Simulation summary

* amorphous Al16Si13.7Hf8.4O48.8N13: DFT (r2SCAN) (remark: a learned potential made the glass) εs 9.842
* amorphous Si4N2O5: r2SCAN+rVV10 (remark: a learned potential made the glass; the cells have voids; this method failed its lab check; its conductivities tend to be low) AF thermal conductivity at 100 K 0.426 W m-1 K-1, AF thermal conductivity at 150 K 0.630 W m-1 K-1, AF thermal conductivity at 200 K 0.779 W m-1 K-1, AF thermal conductivity at 250 K 0.889 W m-1 K-1, AF thermal conductivity at 400 K 1.09 W m-1 K-1, AF thermal conductivity at 500 K 1.16 W m-1 K-1